Simulation summary

Task: estimate the DFT-PBEsol result for Hf24MnSi15 [Imm2].
Answer: bulk modulus K 150 GPa